[r2SCAN+rVV10] triclinic C₂₂H₃₂MnN₁₂O₁₀ in P1̄: site moments (Mn) = 4.23 μB